CaMgRh₄B₄ (F222, No. 22) / r²SCAN / formation energy: -0.56 eV/atom
CdB₂O₄ (Ama2, No. 40) / r²SCAN / formation energy: -2.23 eV/atom
CaMo2B6 (P6/mmm) / PBE / formation energy: -0.29 eV/atom
InAlTe₂ (I4cm, No. 108) / r²SCAN+rVV10 / formation energy: -0.46 eV/atom